Calculated properties

Q: What does PBE0-D3(BJ) give for the gas-phase reaction SnCl3(NiPr2) → SnHCl3 + iPrN=CMe2 (remark: not checked against measurements)?
A: The single-step enthalpy barrier at 298 K is 198.3 kJ mol⁻¹ and the ΔS^‡ for one step at 298 K, 1 bar is -12 J/(mol K).

Q: What does optB88-vdW//rev-vdW-DF2 give for adsorbed CO₂ on Al/Co-terminated CoAl(110) (remark: the same calculation in rev-vdW-DF2 missed its lab check)?
A: The adsorption energy E_ads (negative = bound) is -0.91 eV and the energy of formation from H₂O(g), CH₄(g) and H₂(g) is 0.96 eV.

Task: estimate the transition-state theory on optB88-vdW//r2SCAN+rVV10 result for the reaction RuCp2 → C10H9Ru* + H* (by C-H scission; RuCp2 = bis(cyclopentadienyl)ruthenium) on bare NiAl(110) (0.92 nm² cell, gas at 10 Pa) (remark: r2SCAN+rVV10 missed its lab check on sticking probabilities).
Answer: Arrhenius activation energy Ea with the adsorbed state as initial state, T = 250 °C 0.88 eV, log10 of the first-order rate constant for reaction of the adsorbed species, in s⁻¹, at 250 °C 4.1, log10 kr (reverse reaction, kr in s⁻¹) at 250 °C 6.6 and log10 of the reactive sticking probability at 250 °C -5.9

Q: What does PBEsol ΔSCF on r2SCAN+rVV10 geometries give for a C atom (in C4FeO4; bonded to O and Fe; one of 2 alike) of reacted Fe(CO)5 (split into C4FeO4 (on Cu) and CO (on Cu)) on bare Cu(111) (coverage 1.14 per nm²) (remark: its lab check passed, but had no case like this; other products may be lower)?
A: The C 1s binding energy (referenced to the Fermi level, calibrated to one measured line) is 286.07 eV.